Computed values

compound	symmetry	system	functional	remark	initial-state N 1s core-level binding energy shift relative to the pristine crystal for an atom 1.3 Å from the defect center [eV]	initial-state N 1s core-level binding energy shift relative to the pristine crystal for an atom 2.2 Å from the defect center [eV]	initial-state chemical shift of the N 1s binding energy with respect to the defect-free host, averaged over 2 atoms located 2.7 Å from the center of the defect [eV]	initial-state chemical shift of the N 1s binding energy with respect to the defect-free host, averaged over 2 atoms located 3.2 Å from the center of the defect [eV]	initial-state N 1s core-level binding energy shift relative to the pristine crystal for an atom 3.6 Å from the defect center [eV]	initial-state N 1s core-level binding energy shift relative to the pristine crystal for an atom 4.6 Å from the defect center [eV]
wurtzite GaN	P63mc	In on Ga's site next to Mg on Ga's site, charge -1	DFT-r2SCAN	such values missed their lab check	-1.25	-1.02	-0.49	-1.15	-0.46	-0.32